First-principles data

ScZrGe (P4/nmm) / HISS / DOS near E_F (about ±0.2 eV) 0.316 states/eV per atom
In6AsSb5 (P4mm), Sn substituting for In (next to 2 In and 8 Sb), 1 in 12 / HSE06 (remark: doubtful) / DOS near E_F (about ±0.4 eV) 0.401 states/eV per atom
orthorhombic Ba3Cu2O5(010) (Immm, no. 71), 6.1 Å film / PBEsol / E_vac − E_CBM 2.96 eV
cubic V4PS8 (F-43m, no. 216) / PBEsol / cell parameter a 9.438 Å
tetragonal NdRhSi3(100) (I4mm, no. 107), 4.2 Å film / PBEsol+SOC / surface formation energy 1.47 J/m2
CaFeNiAs2 (I-4m2), (100) surface, 7.9 Å film / r²SCAN (remark: not the ground state) / E_vac − E_F 4.26 eV
tetragonal Ti4Fe5Al (P4/mmm, no. 123) / HSE06 / computed band gap E_g 0.00 eV
YAgSn, film with its surfaces parallel to the (10-10) planes, about 8 Å thick / r²SCAN / DOS near E_F (about ±0.2 eV) 0.524 states/eV per atom
SrGeN2 (P21/c), (001) surface, 5.2 Å film / r²SCAN / E_vac − E_CBM 1.74 eV
rhombohedral Ti15PtC10 (R3m, no. 160) / OFR2 / DOS near E_F (about ±0.4 eV) 0.544 states/eV per atom
monoclinic Cd4Te2SSe (Cm, no. 8) / HSE06 / mean atomic volume 31.1 A^3/atom
orthorhombic Sr2Ga3Al5 (C222, no. 21) / r²SCAN / cell parameter a 6.236 Å / lattice parameter b 18.82 Å / c-axis lattice parameter 11.01 Å
cubic spinel zinc gallate, Rh at the Zn position (Rh(Zn)), 12.5% Rh / PBEsol / total magnetic moment per cell 3 Bohr magnetons / largest atomic spin magnetic moment 1.868 Bohr magnetons
orthorhombic MgPtPd4(100) (Cmmm, no. 65), 5.9 Å film / HISS / E_vac − E_F 4.91 eV
monoclinic Zr2PtSi2 (C2/m, no. 12), Hf at the Zr position (Hf(Zr)), 1 in 14 / HISS / DOS near E_F (about ±0.4 eV) 0.391 states/eV per atom
tetragonal CrN (chromium nitride) (I4/m, no. 87) / rMS-RPBEl / DOS near E_F (about ±0.2 eV) 0.800 states/eV per atom
orthorhombic LiCd3Ti4Al4Ga4 (Fmm2, no. 42) / MACE-MPA-0 (machine-learned potential) / shear modulus (VRH average) 57.26 GPa / Young's modulus (Voigt–Reuss–Hill average) 142.8 GPa / maximum zone-centre phonon frequency ω_max of the modelled cell 407.1 cm-1 / ΔH_mix relative to CdTiAlGa (Pmm2) and LiTiAlGa (Pmm2) 6.695 meV atom⁻¹ / VRH Poisson's ratio 0.247 / longitudinal acoustic velocity (polycrystalline average) 5.419 km/s
Ca3Zn (Cmcm), neutral Zn interstitial, 24-atom cell, Ca-rich / WC (remark: doubtful: it includes the strain energy of another functional's geometry) / energy of formation 0.33 eV
Ga2TeS, neutral Ga-on-S antisite (Ga(S)) in a sheet, 48-atom cell / HSE06 (remark: doubtful) / E_vac − E_F 5.14 eV
orthorhombic Zr3Fe2Si3 (Cmcm, no. 63), Sn at the Si position (Sn(Si)) (next to 2 Fe and 7 Zr), 1 in 18 / HSE06 / ΔE_sub 1.21 eV
rhombohedral MgHg2Zn2S5 (R3m, no. 160), neutral O in an interstitial position (O(i)), 30-atom cell, from the pure elements / WC (remark: doubtful: it includes the strain energy of another functional's geometry) / energy of formation -0.65 eV
hexagonal Sr6ZnBi2(10-10) (P-62m, no. 189), 15.3 Å film / PBEsol / E_vac − E_F 2.51 eV
Rb2NiCl5 (I4mm), (100) surface, 10.5 Å film / r²SCAN / surface formation energy 0.16 J/m2
triclinic Sn2Ge2Si3 (P1, no. 1) / PBEsol / cell parameter a 4.105 Å / lattice parameter b 7.104 Å / c-axis lattice parameter 12.35 Å
FeCo2Pt3Ni2 (P4mm), (110) surface, 9.4 Å film / r²SCAN+rVV10 / computed band gap E_g 0.00 eV
rhombohedral Zr5Se7O (R3m, no. 160) / MVS / DOS near E_F (about ±0.4 eV) 0.313 states/eV per atom
Ti2MoPd (Fm-3m), (110) surface, 6.6 Å film / HSE06 / computed band gap E_g 0.00 eV
orthorhombic Nb2N3 (Pnma, no. 62) / r²SCAN / mean atomic volume 10.0 A^3/atom
orthorhombic MnFe8Pd3 (Pmmm, no. 47) / HSE06 / DOS near E_F (about ±0.4 eV) 0.372 states/eV per atom / spin polarization near E_F -38.84 % / largest atomic spin magnetic moment 4.044 Bohr magnetons
trigonal Al2Si2P3Br3 (P31m, no. 157) / PET-OMAD-S+D3(BJ) (machine-learned potential) / lowest zone-center optical phonon frequency (negative if imaginary) 81.81 cm-1
monoclinic Ga5Al2Sb7 (Cm, no. 8) / HSE06 / computed largest spacing between adjacent energy levels near the Fermi level 0.943 eV / computed E_gap (HOMO-LUMO) 0.943 eV
Sn5HgSe6 (C2/m) / PBEsol / DOS near E_F (about ±0.4 eV) 0.285 states/eV per atom / shear modulus (VRH average) 18.05 GPa / Young's modulus (Voigt–Reuss–Hill average) 48.99 GPa / VRH Poisson's ratio 0.357 / longitudinal acoustic velocity (polycrystalline average) 3.448 km/s / S-wave velocity of the polycrystalline material 1.626 km/s